Computed values

| Crystal | Symmetry | Case | Theory | Remark | Result |
|---|---|---|---|---|---|
| AlCu3 | Pmmn | isolated 1.34 nm thick (001) slab, 12-layer slab, symmetric Al/Cu termination with the cut plane 0.77 Å above the nearest Cu layer beneath it, a shorter than b, T = 300 K, transport along [100] | r2SCAN meta-GGA | not checked against measurements | width-normalized ballistic conductance 15.0 G₀/nm; Sharvin conductance per unit area 0.867 ×10¹⁵ S/m²; area-normalized ballistic conductance relative to bulk 0.825; CRTA conductivity divided by the bulk value at identical τ 0.797 |
| SiH3N(CH3)2 + NH2 → SiH3N(CH2)(CH3) + NH3 (abstraction, gas phase) | - | - | ωB97M-V//ωB97X-D3(BJ) | - | quantum tunnelling correction factor at 100 °C from the Eckart model for the highest transition state 3.1; quantum tunnelling correction factor at 200 °C from the Eckart model for the highest transition state 2.1; quantum tunnelling correction factor at 300 °C from the Eckart model for the highest transition state 1.6; quantum tunnelling correction factor at 400 °C from the Eckart model for the highest transition state 1.4 |
| cubic diamond (carbon) | - | pair made of a B substitutional and a N substitutional (B(C)–N(C)), charge -1, spin 1/2, about Cs symmetry, nucleus: C with 4 C at 1.48 to 1.55 Å, 1.48 Å from the atom with the most spin, mean of 2 alike | PBEsol on HSE06 geometries | - | A_iso(¹³C) -14.0 MHz; dipolar ¹³C hyperfine coupling constant T (A∥ = a_iso + 2T) 0.94 MHz; spin density integrated over the atom's Voronoi cell 0.004 electrons |
| GaP (gallium(III) phosphide) | - | Ge substituting for P (Ge(P)), charge -1, atom: Ga with 1 Ge at 2.37 Å and 3 P at 2.37 Å, 2.4 Å from the defect | PBEsol ΔSCF on r2SCAN geometries | such values missed their lab check, which had only other elements; one k-point can split like atoms by about 0.3 eV | Ga 2p core-level shift relative to the perfect crystal -0.68 eV |